Computed values

compound  symmetry  method  result
Rb₃SnS₃  C2/m, No. 12  r2SCAN+rVV10  calculated VBM–CBM gap 2.5 eV
YCuS₂  P4̄2₁m, No. 113  r²SCAN  E above hull 46 meV/atom; energy of cohesion 5.04 eV per atom; crystallographic density D_x 4.38 g/cc
rhombohedral BiAlO₃  -  r2SCAN+SOC  r2SCAN+SOC band gap 3.02 eV
NaSn4(PO4)3  R3c  r²SCAN  band gap pressure coefficient -56.2 meV/GPa; calculated ∂E_g/∂(ln V) 0.99 eV; calculated derivative of the smallest direct gap with respect to ln V 0.99 eV; modulus of hydrostatic compression 17.6 GPa